{"compound": "Si(100)-(2×1), with one H on each dimer atom", "system": "trichloro(cyclopentadienyl)hafnium adsorbed, 1.18 nm² cell", "method": "transition-state theory on HSE06-D3(BJ)//r2SCAN+rVV10", "remark": "not checked against measurements", "log10 of the molecular desorption rate constant in s⁻¹ at 150 °C": 10.8, "log10 of the molecular desorption rate constant in s⁻¹ at 250 °C": 12.1, "log10 of the molecular desorption rate constant in s⁻¹ at 350 °C": 13.0}
{"compound": "InGaZnO4 in the amorphous state", "system": "O atom (bonded to 1 In, 2 Ga and 1 Zn; to 1 In and 2 Ga without the defect; 2.71 Å from the defect) at an O vacancy holding one H (charge -1; as H on metal; the missing O was bonded to 2 In and 2 Zn; nearest metals Zn at 1.6 Å, Zn at 2.2 Å, In at 2.3 Å, In at 2.6 Å and Zn at 3.1 Å)", "method": "r2SCAN meta-GGA", "remark": "such values missed their lab check; a learned potential made the glass; it may ionize in a larger cell; metals trap two of the electrons, and in HSE06 such forms are almost never as stable as charge +1; includes a lasting rearrangement of the glass", "¹⁷O C_Q [MHz]": 3.65, "η (EFG)": 0.36}
{"compound": "lanthanum- and germanium-doped Pca2_1 HfO2 with the two dopants on 12.5% and 6.25% of the cation sites respectively and 3.12% of the O sites vacant for charge compensation", "system": "zero pressure, one Hf26La4Ge2O62 SQS", "method": "r2SCAN+rVV10", "remark": "the polar phase is strongly distorted; the cell is held, and may deform if free", "effective polar phonon frequency [1/cm]": 271}
{"compound": "HfSiO4", "space_group": "I41/amd", "system": "Si on Hf's site next to interstitial H, charge +1, C1 symmetry, atom: the defect's H, with 1 O as neighbours", "method": "r2SCAN meta-GGA", "on-site force constant along the stiffest axis (all other atoms fixed) [eV/Å²]": 34.1, "on-site IFC (intermediate axis, other atoms fixed) [eV/Å²]": 5.17, "on-site force constant along the softest direction (all other atoms fixed) [eV/Å²]": 1.72, "harmonic ZPE(H) − ZPE(D) [meV]": 86}
{"compound": "encounter complex for gas-phase conversion of NbBr5 and Al(C2H5)3 into Nb(C2H5)Br4 and Al(C2H5)2Br by ligand exchange", "system": "singlet state", "method": "r2SCAN-D4//ωB97X-D3(BJ)", "remark": "not checked against measurements", "H(298 K) − ΣH(free reactants, 298 K) [kJ mol⁻¹]": -34.0}
{"compound": "free-standing monolayer MoSi2N4", "method": "r2SCAN+rVV10", "remark": "such values missed their lab check", "E_VBM vs. vacuum [eV]": -5.47}
{"compound": "monoclinic (P21/c) HfO2 with Ca on 3.12% of the cation sites and compensating vacancies on 1.56% of the O sites", "system": "clamped to the polar phase's (001) plane at 0% biaxial strain, in its own lowest orientation, one quasi-random Hf31CaO63 cell", "method": "r2SCAN+rVV10", "average Bader charge per Ca atom [e]": 1.57, "average Bader charge per Hf atom [e]": 2.72, "average Bader charge per O atom [e]": -1.36}
{"compound": "Mo(NH)Cl2* decomposition to Mo(NH)Cl* + Cl* over Mo/N-terminated β-Mo2N(001)", "method": "harmonic transition-state theory on RPBE//rev-vdW-DF2", "log10 of the forward rate constant in s⁻¹ at 200 °C": 12.4, "log10 of the forward rate constant in s⁻¹ at 300 °C": 12.4, "log10 of the forward rate constant in s⁻¹ at 400 °C": 12.4, "log10 of the reverse reaction rate per site in s⁻¹ at unit coverages and 300 °C": 9.4}